[r2SCAN] ordered Hf0.6Zr0.4N [Immm]: unit-cell parameter a = 3.207 Å, lattice constant b = 4.541 Å, unit-cell edge length c = 16.09 Å, volumetric mass density = 11.17 g cm⁻³, average nearest-neighbour interatomic distance = 2.256 Å, smallest interatomic separation = 2.238 Å
[PBEsol] TiSiGe [Fdd2]: unit-cell parameter a = 4.879 Å, lattice constant b = 8.614 Å, unit-cell edge length c = 8.360 Å, volumetric mass density = 5.619 g cm⁻³, average nearest-neighbour interatomic distance = 2.568 Å, smallest interatomic separation = 2.567 Å
[r2SCAN] ordered SrSe0.5S0.5 [P4/mmm]: unit-cell parameter a = 4.360 Å, unit-cell edge length c = 6.166 Å, volumetric mass density = 4.055 g cm⁻³, average nearest-neighbour interatomic distance = 3.083 Å, smallest interatomic separation = 3.083 Å
[PBE] AlGaNP [Pmm2], S-for-P substitution (SP), site fraction 1/8: unit-cell parameter a = 3.491 Å, lattice constant b = 3.580 Å, unit-cell edge length c = 4.961 Å, average distance from the dopant site to its 4 nearest neighbors = 2.367 Å, relative change in mean atomic volume = -0.068 %
[PBEsol] Al2GaIn2N5 [R3m]: unit-cell parameter a = 3.277 Å, unit-cell edge length c = 40.59 Å
[PBEsol] ordered GeS0.25Se0.75, freestanding sheet: unit-cell parameter a = 3.898 Å, lattice constant b = 8.056 Å, thickness d from the bottommost to the topmost atom = 2.676 Å
[PBEsol] Zr4Al2CN [P-3m1], P substituting for C, 1 in 4: unit-cell parameter a = 3.297 Å, unit-cell edge length c = 14.35 Å, average distance from the dopant site to its 6 nearest neighbors = 2.427 Å, relative change in mean atomic volume = 2.028 %
[PBEsol] tetragonal lead titanate: unit-cell parameter a = 3.875 Å, unit-cell edge length c = 4.190 Å, volumetric mass density = 7.997 g cm⁻³, average nearest-neighbour interatomic distance = 1.999 Å, average distance between Pb and its 8 nearest neighbours = 2.645 Å [lab value: a = 3.904, c = 4.15 Å (tetragonal perovskite, 298 K), density = 7.94 g/cm³]